Simulation summary

At the RPBE with the computational hydrogen electrode level, the Rh<sub>3</sub>Ru/Ru/Pt(111) surface shows an overpotential of oxygen reduction of 1.51 V.
At the RPBE with the computational hydrogen electrode level, Pt<sub>3</sub>Rh/Pt(111) (ε = −2%) shows an overpotential of oxygen reduction of 0.776 V and an overpotential of hydrogen evolution of 0.22 V.